Calculated properties

With PET-OMAD-S (machine-learned potential), we obtain for ordered Cs₀.₇₅Na₀.₂₅I in Pm3̄m (remark: doubtful: the cell and its end members may not have kept one structure) an energy of mixing from NaI and CsI in the Fm-3m structure of 61.64 meV/atom.